| Formula | Method | Interface separation energy [J/m2] | Minimum atom–atom distance between film and substrate [angstrom] | Interfacial contact potential [eV] |
|---|---|---|---|---|
| Fm-3m TbAs(100) on P6/mmm TaB2(0001), fit 4 | r2SCAN+rVV10 | 2.64 | 2.60 | -0.955 |